Simulation summary

According to PBEsol, Hg6 S2 Se1 Te3 (P1) has a calculated bandgap of 0.00 eV.